DFT results

orthorhombic germanium(II) telluride / rev-vdW-DF2 / formation enthalpy: -0.09 eV atom⁻¹; vs measured: GeTe (R3m): formation enthalpy -7.8 kcal/mol, or -0.169 eV/atom (298 K)
ordered LiNb0.5Ta0.5O3 (R-3, no. 148), R-3 order with 0% unlike pairs / LAK (remark: doubtful: it includes the strain energy of another functional's geometry) / formation enthalpy: -2.94 eV atom⁻¹
Ge4Ni3Pt (P4/mmm, no. 123) / PBEsol / formation enthalpy: -0.11 eV atom⁻¹
cubic strontium tin oxide (Pm-3m, no. 221) / PBEsol / formation enthalpy: -2.29 eV atom⁻¹
cubic perovskite yttrium monoaluminate / optB88-vdW / formation enthalpy: -3.60 eV atom⁻¹; vs measured: YAlO3 (perovskite, Pnma): formation enthalpy -1813.4 kJ/mol (298 K)
IIr2La2 (P63/mmc, no. 194) / PBE / formation enthalpy: -1.03 eV atom⁻¹
ordered W0.5Mo0.5Ge0.5Si1.5 (Pm, no. 6) / PBEsol / formation enthalpy: -0.42 eV atom⁻¹
Pb3Hg2ZnTe6 (P3m1) / PET-MAD-S 1.6 (machine-learned potential) / formation enthalpy: -0.30 eV atom⁻¹
STeW (R3m, no. 160), R3m order with 55% unlike pairs / revPBE (remark: doubtful: it includes the strain energy of another functional's geometry) / formation enthalpy: -0.31 eV atom⁻¹
TaTi3Si3Ge (Pm) / vdW-DF-cx / formation enthalpy: -0.47 eV atom⁻¹
Al2Ga3InN6 (P31m, no. 157) / rev-vdW-DF2 / formation enthalpy: -0.84 eV atom⁻¹
AlB2N2P (Cm, no. 8) / r²SCAN+D3(BJ) (remark: doubtful) / formation enthalpy: -0.57 eV atom⁻¹
Ba2AsTaO6 (P4/mmm) / MS2 (remark: doubtful: it includes the strain energy of another functional's geometry) / formation enthalpy: -2.63 eV atom⁻¹
ordered Zn0.4Cd0.4Hg0.2Se (P3m1, no. 156) / PET-MAD-S 1.6 (machine-learned potential) / formation enthalpy: -0.68 eV atom⁻¹
indium orthophosphate (P3121, no. 152) / r2SCAN (remark: doubtful: it includes the strain energy of another functional's geometry) / formation enthalpy: -2.20 eV atom⁻¹
ordered W0.5Mo0.5S0.75Se1.25 (P3m1, no. 156) / SCAN (remark: doubtful: it includes the strain energy of another functional's geometry) / formation enthalpy: -0.70 eV atom⁻¹
CuZn5O6 (P3m1) / vdW-DF-C09 / formation enthalpy: -1.45 eV atom⁻¹
BaSr2Ru3O9 (Cmmm) / TPSS (remark: doubtful: it includes the strain energy of another functional's geometry) / formation enthalpy: -1.82 eV atom⁻¹
ordered SnSe1.25Te0.75 (Cm, no. 8) / optB88-vdW / formation enthalpy: -0.15 eV atom⁻¹
rhombohedral double perovskite Ba2BiO6Ta / PBE / formation enthalpy: -2.51 eV atom⁻¹
zirconium orthogermanate (Cmmm, no. 65) / PBE / formation enthalpy: -2.43 eV atom⁻¹
CN2NbTa2 (P3m1, no. 156) / PET-OMAD-S (machine-learned potential) / formation enthalpy: -1.03 eV atom⁻¹
As3GaIn2 (P3m1, no. 156) / PBE+D3 / formation enthalpy: -0.26 eV atom⁻¹
AlB3N4 (C2/m, no. 12) / vdW-DF2 / formation enthalpy: -1.30 eV atom⁻¹